Computed values

## C3 Ga4 (#166)
DFT-r2SCAN results
atomic volume: 12 A^3/atom